First-principles data

We ran revPBE+D3 on KTaO3 (space group Pm-3m) and found that its highest vibrational frequency at Γ including longitudinal-transverse optical splitting is 782 1/cm. We ran LDA on orthorhombic zirconium tin sulfide (ZrSnS<sub>3</sub>) (space group Pnma) and found that its highest vibrational frequency at Γ including longitudinal-transverse optical splitting is 338 1/cm. We ran PBE+D3 on ZB gallium(III) arsenide and found that its highest vibrational frequency at Γ including longitudinal-transverse optical splitting is 281 1/cm and its longitudinal-optical (LO) phonon frequency at the Brillouin zone center is 281 1/cm. Measurements on it find a zone-centre LO phonon of 8.55 THz (zinc blende, 296 K, inelastic neutron scattering). When rock-salt titanium mononitride is calculated with LAK (remark: the same as without the splitting, since it is a metal in LAK), the highest vibrational frequency at Γ including longitudinal-transverse optical splitting is 523 1/cm.